Calculated properties

bare Ru(0001), surface Ru atom (bonded to 9 Ru, and to 2 C of the adsorbate; 0.1 Å above the adsorbate-free surface's top heavy atom; one of 2 alike) beside intact adsorbed 3-hexyne, coverage 0.99 per nm²; r²SCAN on r²SCAN+rVV10 geometries; Bader charge of Ru (ground state) 0.13 e; Bader charge of Ru (with the core hole, counting its charge) -0.18 e